First-principles data

Within HSE06, ordered Cd0.25Zn0.75S0.75Te0.25 (Cm) is found to have a shortest Te–neighbor distance in the first coordination shell of 2.577 angstrom and a longest Te–neighbour distance in the first coordination sphere of 2.713 angstrom.

CuHg2GaTe3S (Cm) was studied in GGA-PBEsol, where its shortest Te–neighbor distance in the first coordination shell equals 2.560 angstrom and its longest Te–neighbour distance in the first coordination sphere equals 2.805 angstrom.

Cu2Ga2SeTe3 (C2) was studied in HSE06, where its shortest Te–neighbor distance in the first coordination shell equals 2.584 angstrom and its longest Te–neighbour distance in the first coordination sphere equals 2.642 angstrom.

AuAsTe4 (C2/m) was studied in r²SCAN, where its shortest Te–neighbor distance in the first coordination shell equals 2.827 angstrom and its longest Te–neighbour distance in the first coordination sphere equals 3.289 angstrom.

BeMg3SeTeS2 (Cm) was studied in r²SCAN, where its shortest Te–neighbor distance in the first coordination shell equals 2.485 angstrom and its longest Te–neighbour distance in the first coordination sphere equals 2.791 angstrom.

ordered PbCdS1.5Te0.5 (Cm) was studied in HSE06, where its shortest Te–neighbor distance in the first coordination shell equals 2.884 angstrom and its longest Te–neighbour distance in the first coordination sphere equals 3.453 angstrom.

Ca3Sn2PbTe6 (C2/m) was studied in HSE06, where its shortest Te–neighbor distance in the first coordination shell equals 3.157 angstrom and its longest Te–neighbour distance in the first coordination sphere equals 3.249 angstrom.

Within r2SCAN+rVV10, PdTeO3 (P21/m) is found to have a shortest Te–neighbor distance in the first coordination shell of 1.890 angstrom and a longest Te–neighbour distance in the first coordination sphere of 1.961 angstrom.

ordered ZnS0.5Se0.25Te0.25 (Pm) was studied in r²SCAN, where its shortest Te–neighbor distance in the first coordination shell equals 2.577 angstrom and its longest Te–neighbour distance in the first coordination sphere equals 2.614 angstrom.

ordered Mg0.25Hg0.75S0.25Se0.5Te0.25 (Cm) was studied in r²SCAN, where its shortest Te–neighbor distance in the first coordination shell equals 2.793 angstrom and its longest Te–neighbour distance in the first coordination sphere equals 2.807 angstrom.

Within r²SCAN, Bi2Te2O7 (C2/m) is found to have a shortest Te–neighbor distance in the first coordination shell of 1.897 angstrom and a longest Te–neighbour distance in the first coordination sphere of 2.219 angstrom.